{"formula": "amorphous InGaZnO4 (cooled at 270 K/ps)", "case": "O atom (bonded to 1 In, 1 Ga and 1 Zn; 2.46 Å from the defect) at an O vacancy (charge +2; the missing O was bonded to 1 In, 1 Ga and 1 Zn; nearest metals Zn at 1.7 Å, In at 2.1 Å, Ga at 2.9 Å, Zn at 3.2 Å and Zn at 3.5 Å)", "xc": "r²SCAN", "remark": "not checked against measurements; a learned potential made the glass; includes a lasting rearrangement of the glass; without the cell's charged background, about 0.2 eV higher per unit of positive charge; with the core hole its sign may differ", "O 1s XPS binding energy shift (initial-state approximation) referenced to the mean of all O sites in the defect-free film [eV]": 0.43, "initial-state chemical shift of the O 1s XPS binding energy from the same atom's defect-free value [eV]": 0.80}